[PBEsol ΔSCF on r²SCAN geometries] 4H-SiC, N(C)–Be(Si) center, 4H polytype, charge -1, on the Si site with 4 C at 1.89 to 1.90 Å and the C site with 4 Si at 1.88 to 1.90 Å, atom: Be with 3 C at 1.85 to 1.86 Å and 1 N at 2.09 Å, part of the defect (remark: such values missed their lab check, which had only other elements): core-level Be 1s binding-energy shift (relative to Be on Si's site at charge -2) = 1.04 eV
[PW6B95-D3(BJ)//ωB97X-D3(BJ)] gas-phase proton-transfer reaction GeH4 + (CH3)2NNH2 → GeH3NHN(CH3)2 + H2 (remark: the same calculation in ωB97M-V missed its lab check on activation energies): activation enthalpy at 298 K (from separated reactants, singlet path) = 201.3 kJ/mol
[optB88-vdW//rev-vdW-DF2] Ir(CH2CHCH2)2(CH2CCH2) adsorbed on CH3C-precovered Ir(111) with 5.0 CH3C per nm², surface cell area 1.61 nm² (remark: the same calculation in rev-vdW-DF2 missed its lab check on clean surfaces): formation energy (against Ir(s), CH4(g) and H2(g)) = 8.60 eV, change in adsorption energy from the clean surface (positive if weaker) = 1.60 eV
[r²SCAN ΔSCF] baddeleyite-type HfO2, S(O)–S(O) center, charge +2, on the O site with 3 Hf at 2.04 to 2.14 Å, atom: S with 1 S at 2.07 Å, 4 Hf at 2.42 to 3.21 Å and 2 O at 2.63 to 2.67 Å, part of the defect (remark: such values missed their lab check, which had only other elements): core-level S 2p binding-energy shift (relative to S on O's site at charge 0) = 2.66 eV, initial-state part of the S 2p shift (relative to S on O's site at charge 0) = 2.78 eV, final-state (screening) part of the S 2p shift (relative to S on O's site at charge 0) = -0.12 eV
[r²SCAN molecular dynamics] silicon (111) terminated atop every surface silicon atom by hydrogen, with 5.2 hydrogen per nm² exchanged for bromine, one impact of a neutral 25 eV Ar atom, polar angle 0°, aim 0.1 Å from highest Si, trajectory clearing H at 1.5 Å above the top by 0.11 Å and Si at the top by 0.10 Å, T_slab = 0 K (remark: one trajectory, not a mean): greatest depth of the Ar (below the host's highest atom, negative above it) = 0.04 Å, closest approach of the projectile to any Br atom = 3.04 Å, closest approach of the projectile to any H atom = 1.26 Å, closest approach of the projectile to any Si atom = 1.92 Å, greatest recoil energy of any of the slab's Si atoms = 7.71 eV, greatest recoil energy of any of the slab's H atoms = 6.83 eV
[rev-vdW-DF2] bare (110)-oriented RuAl surface, ordered monolayer of the thiol C12H26S (R-SH → RS* + ½ H2, R = dodecyl), 5.32 molecules/nm², 2 per cell (remark: this kind of calculation missed its lab check; r2SCAN+rVV10's magnetism here may be an artefact; such tilts were far too large): mean tilt of the tails from the surface normal = 27 degrees
[HISS] interstitial H near the interface of HfO2/SiO2 on Si(001), 2.0 Å into the amorphous HfO2 from interface 3, the second interface of SiO2 with HfO2, bonded to 1 O at charge +1, bonded to 2 Hf at charge -1, Fermi level at the VBM of Si, against H2 molecules (remark: one site in one model; not checked against measurements): formation energy (charge +1) = -0.24 eV
[transition-state theory on HSE06-D3(BJ)//r²SCAN+rVV10 with a CCSD(T) cluster correction] α-cristobalite SiO2(101) at a hydroxyl coverage of 4.9 nm⁻² (one OH per silanol Si), reaction O-BMe2* + NH3 → O-BMe(NH2)* + CH4 (co-reactant's ligand exchange; following O-H* + BMe3 → O-BMe2* + CH4; the grafted B is bonded to one O of the surface), 1.63 nm² supercell (remark: r2SCAN+rVV10 missed its lab check on barriers): log10 of the rate constant of crossing the barrier in s⁻¹ (from the adsorbed state, 300 °C) = -3.9, log10 of the rate constant of crossing the barrier in s⁻¹ (from the adsorbed state, 400 °C) = -1.6